Task: estimate the DFT-PBEsol result for CuAu-type BiNa.
Answer: resistivity at 300 K of a square wire 8 nm wide 25.9 μΩ cm

Task: estimate the DFT-r2SCAN result for ThAu2N (Cmcm).
Answer: magnetic moment 0.00 μB/atom

Task: estimate the DFT-HSE06 result for BSeCl (Amm2).
Answer: computed band gap 2.74 eV

Task: estimate the phonons alone in r²SCAN, at 300 K result for RuLaSi2 (P21/m).
Answer: mean free path of electrons at 300 K 5.7 nm

Task: estimate the DFT-r2SCAN result for InIr2La2 (P4/mbm).
Answer: density 10.84 g/cm³, energy above competing phases 77 meV/atom, cohesive energy 5.61 eV/atom and states at Fermi level 0.45 per eV per atom

Task: estimate the a learned potential, harmonic, on a structure that the potential relaxed and DFT didn't result for KLa2CuTeS3 (Cmcm) (element: Cu).
Answer: lowest optical phonon at Γ (negative if imaginary) by a learned potential 32 cm⁻¹, highest phonon at Γ without the LO shift by a learned potential 332 cm⁻¹, lowest phonon among the waves that double the cell (negative if imaginary) by a learned potential 22 cm⁻¹, most imaginary phonon (negative, or 0 if there is none) by a learned potential 0 cm⁻¹, top of the phonon spectrum by a learned potential 341 cm⁻¹ and mean phonon frequency by a learned potential 145 cm⁻¹

Q: What does r²SCAN+rVV10 give for Pb2Pt3Se2 (Cmcm)?
A: The spin polarisation of the current, negative for the minority spin is 0.0 %, the root-mean-square Fermi velocity is 4.87 10⁵ m/s, the lowest plasma frequency of any direction is 1.96 eV, the resistivity times mean free path is 46.7 10⁻¹⁶ Ω m², the resistivity times mean free path, along the best axis is 31.6 10⁻¹⁶ Ω m² and the resistivity times mean free path, along the worst axis is 63.8 10⁻¹⁶ Ω m².

Q: What does r²SCAN+rVV10 give for Ba2NBr (P-3m1)?
A: The density is 5.46 g/cm³, the energy above competing phases is -58 meV/atom and the cohesive energy is 4.18 eV/atom.

Task: estimate the r²SCAN, for the best-conducting or the mean polarisation result for NiMgY (Cmcm).
Answer: energy of the lowest plasmon for the best-conducting or the mean polarisation 12.24 eV

Task: estimate the DFT-HSE06 result for KCsO (P4/nmm).
Answer: computed least direct gap 2.86 eV

Task: estimate the DFT-PBEsol result for Pd2CaLiH6 (Fm-3m).
Answer: formation energy -0.49 eV/atom

Q: What does DFT-r2SCAN give for ScOs2Si2 (I4/mmm)?
A: The volume is 15.9 Å³/atom.